DFT results

At the r2SCAN on r2SCAN+rVV10 geometries level, a surface N atom (bonded to 2 H and Si, and to Al of the adsorbate; donating an H bond to N; level with the adsorbate-free surface's top heavy atom; one of 2 alike) beside the adsorbed product of the step N-H* + AlEt3 → N-AlEt2* + C2H6 on β-Si3N4(0001) with 6.0 NH2 and 6.0 NH per nm² (coverage 0.67 per nm²) (remark: the product may have lower forms) shows a ground-state partial charge on N from Bader analysis of -1.66 e, a Bader charge on N in the core-hole state, including the charge of the hole of -1.46 e and a range of initial-state N 1s core-level shifts among like atoms (max − min) of 0.32 eV.